r2SCAN+rVV10 predicts that the potassium magnesium tin iodide K2MgSnI6 (No. 146) has a calculated bandgap energy of 2.44 eV.